Calculated properties

wurtzite AlN [P63mc], Li on Al's site next to a vacancy of N, in its lowest form at each charge by DFT-HSE06 (remark: not checked against measurements) => (-/0) acceptor level above the valence band 2.02 eV, dε(0/-1)/dP, referenced to the VBM -22 meV/GPa, pressure coefficient of EC − ε(0/-1) 65 meV/GPa
low-density amorphous InGaZnO4 (mass density 4.75 g/cm³) containing an H_i defect, charge +1, as a hydroxyl whose O is bonded to Zn at 2.21 Å, In at 2.26 Å, In at 2.43 Å, with the next O 2.42 Å from H by DFT-r2SCAN (remark: a learned potential made the glass; this method's wavenumbers just missed their lab check) => harmonic O–H bond-stretching wavenumber 3658 cm-1, bond length d(O-H) 0.973 angstrom, Bader atomic charge of H 0.59 e
diamond cubic Si [Fd-3m], C on Si's site next to interstitial F, charge 0, spin 1/2, about Cs symmetry, nucleus: Si with 4 Si at 2.35 to 2.41 Å, 4.17 Å from the atom with the most spin, mean of 2 alike by r2SCAN on HSE06 geometries (remark: this charge is never the stable one; probably depends on the cell's size) => Voronoi atomic spin population ρ 0.004 electrons
hydroxylated cubic bixbyite Y2O3(111) (3.1 bridging OH/nm²), surface Y atom (bonded to 5 O; 1.4 Å below the adsorbate-free surface's top heavy atom) beside the adsorbed product of the step O-H* + HfCl4 → O-HfCl3* + HCl, coverage 0.52 per nm² by PBEsol ΔSCF on r2SCAN+rVV10 geometries (remark: its lab check passed, but had no case like this; its calibration, in a metal, may not carry over; the product may have lower forms; less sure for a transition metal in a compound) => Y 3d5/2 core ionization energy (relative to the vacuum level of the surface with no adsorbate, calibrated using one experimental peak) 160.18 eV
surface reaction C5H5* + O* → cyclo[CCHCHCHCH]* + OH* over Co(0001) by harmonic transition-state theory on RPBE//rev-vdW-DF2 => base-10 logarithm of the per-site forward rate constant in s⁻¹ at 200 °C and unit coverages -0.8, base-10 logarithm of the per-site forward rate constant in s⁻¹ at 300 °C and unit coverages 1.6, base-10 logarithm of the per-site forward rate constant in s⁻¹ at 400 °C and unit coverages 3.3, common logarithm of the rate constant of the back reaction in s⁻¹ per site, at 300 °C and unit coverages 9.2
clean molybdenum (110) surface, reaction [C4H7O]* + Ru(tmm)(CO)3 → [C4H7O]Ru(tmm)(CO)2* + CO (Ru(tmm)(CO)3 = tricarbonyl(trimethylenemethane)ruthenium) at a full inhibitor layer of butanal (bound by butanal → C4H7O* + ½ H2; 5.9 per nm²), less one molecule per cell,, 1.54 nm² cell, gas at 10 Pa by transition-state theory on rev-vdW-DF2//r2SCAN+rVV10 (remark: not checked against measurements; from a constrained structure, not a true saddle; the final products' energy is unknown; with estimated vibrations) => log10 of net reaction events per site per second at 150 °C, disregarding competing reactions -33.2, log10 of net reaction events per site per second at 250 °C, disregarding competing reactions -27.5, log10 of net reaction events per site per second at 350 °C, disregarding competing reactions -23.5
gas-phase reaction [Lu(OtBu)3]2 → 2 Lu(OtBu)3 by a collision-limit estimate on r2SCAN-D4//PBE0-D3(BJ) (remark: not checked against measurements) => log10 of an upper bound on the high-pressure rate constant in s⁻¹ at 200 °C -12.7, log10 of an upper bound on the high-pressure rate constant in s⁻¹ at 300 °C -6.3, log10 of an upper bound on the high-pressure rate constant in s⁻¹ at 400 °C -1.8
the gas-phase dissociative electron attachment e⁻ + BEt2Cl → BEt2 + Cl⁻ by r2SCAN-D4//ωB97X-D3(BJ) (remark: not checked against measurements) => thermochemical threshold at 0 K 1.67 eV
Re(0001) with a terrace F coverage of 1.0 nm⁻², etch step *ReF4 + *F → ReF5(g) (the Re is an adatom, and takes F from the terrace), 1.05 nm² cell by transition-state theory on rev-vdW-DF2//r2SCAN+rVV10 (remark: not checked against measurements; a higher saddle may lie on the way; the products lie above the transition state) => log10 k for crossing the barrier at 25 °C (k in s⁻¹) 0.6, log10 k for crossing the barrier at 250 °C (k in s⁻¹) 5.7, log10 k for crossing the barrier at 600 °C (k in s⁻¹) 8.4
the reaction CH3* → CH2* + H* on Al-terminated θ-CuAl2(001) by rev-vdW-DF2 (remark: not checked against measurements) => reaction energy E_rxn, non-interacting separate adsorbates -0.02 eV
4H-SiC [#186], Sc–C complex (Sc_{Si}–C_{i}), 4H polytype, charge -1, Cs symmetry, local vibrational mode: the 3rd highest of 3, mostly of atoms other than the defect's C, in a phonon gap by DFT-r2SCAN => fraction of the mode's kinetic energy on a nearby C atom 0.28, E_kin(atom)/E_kin(mode) for one C at 1.35 Å from the defect C 0.26, fraction of the mode's kinetic energy on a nearby Si atom 0.07, fraction of the mode's kinetic energy on a Sc atom 2.10 Å from the defect's C atom 0.06, KE(defect C)/KE(mode) 0.04
water-induced Si–O bond scission in aqueous Si(OH)3-OSiH3 (a molecular model of SiO2), 3 further explicit waters, in pure water, associative path by LC-ωPBE-D3(BJ)/SMD//B3LYP-D4 (remark: this method missed its lab check) => Gibbs energy of activation at 25 °C taken as the largest increase from the reactants or any preceding minimum 84.4 kJ/mol, decadic logarithm of the Eyring–Polanyi rate per bond in s⁻¹ at 25 °C in neat water -2.0
amorphous phase of In-Ga-Zn-O with 1:3:2 cation stoichiometry, Ga atom (bonded to 4 O at 1.81 to 1.87 Å), defect-free, quenched sample 7 by HSE06 on r2SCAN geometries (remark: such values missed their lab check; a learned potential made the glass; the sign means little, as η is near 1) => C_Q(⁷¹Ga) -14.4 MHz
TaBr5 [#62] by rev-vdW-DF2 => energy above this structure for a polymorph in space group C2/m 0.000 eV atom⁻¹
wurtzite-phase Al0.67Sc0.33N(0001) layer between two aluminum (111) contacts held at the same potential, 8 cation planes thick, ordered alloy with zigzag chains of the rarer cation, fcc Al strained to fit the film, abrupt single-domain model, with 1/3 O added for each outermost cation at its top interface, polarized toward the top interface, at the interface that the polarization points away from by r2SCAN+rVV10 (remark: not checked against measurements; an electrode reconstructed) => areal density of N(film)–Al(electrode) contacts 10.9 per nm², min. contact length (film N to electrode Al) 1.92 angstrom, avg. contact length, film N to electrode Al 1.95 angstrom, areal density of Sc(film)–Al(electrode) contacts 14.5 per nm², min. contact length (film Sc to electrode Al) 2.96 angstrom, avg. contact length, film Sc to electrode Al 3.23 angstrom
elementary step SiH2Cl* + * → SiHCl* + H* on NbSi2(10-12) with Si termination by RPBE//rev-vdW-DF2 => ETS − EIS, with the adsorbed reactant as initial state 0.05 eV